DFT results

Ba₂ThCu₂Se₅ (space group C2/m, #12) by MS-B86bl (remark: doubtful: it includes the strain energy of another functional's geometry) => formation energy -1.4 eV/atom
CuGa₂AsTe₂ (space group I4̄m2, #119), (100)-oriented surface, slab thickness = 4.2 Å by PBEsol => surface formation energy 0.4 J/m2